| formula | space group | case | theory | remark | result |
|---|---|---|---|---|---|
| RhCo (11-20) surface | P-3m1 | 7.8 Å film | PBEsol | - | density of states within about 0.2 eV of the Fermi level 1.408 states/eV per atom; spin polarisation near the Fermi level -18.37 %; largest spin moment on one atom 1.892 μB |
| Sc5SiTe5 | P-1 | - | SCAN+rVV10 | - | density of states within about 0.4 eV of the Fermi level 0.300 states/eV per atom |
| Ba2Au (001) surface | Fd-3m | 9.9 Å film | HSE06 | doubtful: it includes the strain energy of another functional's geometry | surface energy 0.3 J/m² |
| NaSrLaBr6 | P3 | neutral v_{Br} (next to 8 Br, 1 La, 1 Na and 2 Sr), 27-atom cell | r2SCAN | - | net spin moment of the cell 1 μB; largest spin moment on one atom 0.296 μB |
| Hf4TiC2N3 (001) surface | Immm | 7.9 Å film | r2SCAN | - | work function 3.5 eV |
| ordered YAs0.2Sb0.8 | I4/mmm | - | r2SCAN | - | formation energy -1.5 eV per atom |
| Ti3AlN2 MAX phase | - | Bi_{Ti} (6-fold site), 1 in 24 | r2SCAN+rVV10 | - | substitution energy 10.4 eV |
| K3Sb2 | C2/c | Sr_{K} (14-fold site), 1 in 18 | MS0 | doubtful: the average over energy may be far from the value at the Fermi level itself, and can even change the other way | density of states within about 0.4 eV of the Fermi level 0.630 states/eV per atom |
| HfZr2SSe5 | P3m1 | - | r2SCAN+D3(BJ) | - | lattice constant a 3.757 Å; lattice constant c 18.36 Å |
| In2GaAs3 | P21 | - | PBEsol | - | calculated gap between filled and empty levels 0.000 eV |
| GaAlSSe2 | Cc | neutral Al_{Ga}, 30-atom cell, from the pure elements | PBEsol | - | formation energy -0.7 eV |
| LaRhNiSnAs | P4/nmm | (100) surface, 8.6 Å film | PET-OMat-S (machine-learned potential) | - | surface energy 0.8 J/m² |
| antiperovskite Sr3SnO | Pm-3m | Te_{Sn}, 1 in 8 | HSE06 | - | calculated gap between filled and empty levels 0.000 eV |
| ordered Ba0.5Ca0.5Te2 (100) surface | P4/nbm | 10.3 Å film | HSE06 | - | ionization energy 5.1 eV |
| ordered Ba0.75Sr0.25Mg2 | R3m | Sn_{Mg} (site 4 of 4), 1 in 32 | HSE06 | - | density of states within about 0.4 eV of the Fermi level 0.714 states/eV per atom |
| CeCo2P2 | I4/mmm | neutral Ce vacancy, 25-atom cell | PBEsol | - | density of states within about 0.4 eV of the Fermi level 1.327 states/eV per atom; spin polarisation near the Fermi level 6.99 %; net spin moment of the cell 7.041 μB; largest spin moment on one atom 0.651 μB |